Simulation summary

Formula	Space group	Functional	Remark	Result
antifluorite Rb₂S	-	PET-OMAD-S (machine-learned potential)	without LO-TO splitting	highest zone-center phonon 145 cm-1
MoAs	I4₁md	MS2	-	density of states within about 0.2 eV of the Fermi level 0.643 states/eV per atom; mean Fermi velocity 3.675 10⁵ m/s